Simulation summary

a freestanding Hf0.5Zr0.5O2 membrane with (001) faces and 6 cation layers, derived from the polar oIII polymorph (Pca2_1) (polar axis c, Hf and Zr in alternating planes, 1×2 cell, with 2 OH⁻ on the positive face and 2 H⁺ on the negative face, doped with 1 Be for Hf and 1 O vacancy per 53 Å² cell, dopants in the outermost cation layer at the positive face) was studied in one-shot HSE06 on r2SCAN+rVV10 orbitals and geometries (remark: not checked against measurements; includes a lasting rearrangement of the host), where its doping energy per Be atom, wurtzite BeO source and m-HfO2 sink equals 0.776 eV per Be. a free-standing (10-10) film of 6 cation layers cut from wurtzite (P63mc) ZnO (2×1 cell, bare, doped with 1 Be for Zn per 34 Å² cell, dopants in the second cation layer) was studied in r2SCAN+rVV10 (remark: not checked against measurements), where its solution energy (taking up wurtzite BeO and giving off wurtzite ZnO) equals 0.430 eV per Be and its vacuum-level step change ΔΔE_vac (doped minus undoped, dopant side minus opposite side) equals 0.07 eV.